Simulation summary

Crystal	System	Theory	Remark	Polar metal displacement u_armchair at s = 0.13 Å [Å]	Polar metal displacement u_armchair at s = 0.25 Å [Å]	Polar metal displacement u_armchair at s = 0.37 Å [Å]	Polar metal displacement u_armchair at s = 0.51 Å [Å]	Polar metal displacement u_armchair at s = 0.65 Å [Å]	Polar metal displacement u_armchair at s = 0.81 Å [Å]
SnS-type Janus monolayer PbGeS2 having Ge–S atoms on the top face and Pb–S atoms on the bottom face	polarization flipped uniformly across the cell, lattice held fixed, s = path length covering all atoms	r2SCAN+rVV10	not checked against measurements	0.35	0.27	0.19	0.09	-0.01	-0.15